Computed values

vdW-DF2 gives a neutral Ga-on-B antisite in InGaB2N4 [I-42m] (72-atom cell) a theoretical max. energy gap near E$_F$ of 2.328 eV and a theoretical energy gap between occupied and unoccupied states of 2.328 eV. r²SCAN gives ordered Zr$_{0.75}$Ti$_{0.25}$O$_2$ [P$\bar{4}$3m, no. 215] a theoretical max. energy gap near E$_F$ of 3.923 eV and a theoretical energy gap between occupied and unoccupied states of 3.923 eV. LDA+U gives Sn-site Mg (Mg$_\text{Sn}$) in Ca$_2$SnO$_4$ (calcium tin oxide) [Pbam, no. 55] (sublattice concentration 1/4) a theoretical max. energy gap near E$_F$ of 2.738 eV and a theoretical energy gap between occupied and unoccupied states of 0.000 eV. In experiments on undoped Ca2SnO4 (Pbam), the band gap is 5.05 eV. r²SCAN+D3(BJ) gives ordered In$_{0.5}$Ga$_{0.5}$Se$_{0.5}$Te$_{0.5}$ [P6$_3$mc, no. 186] a theoretical max. energy gap near E$_F$ of 1.012 eV and a theoretical energy gap between occupied and unoccupied states of 1.012 eV.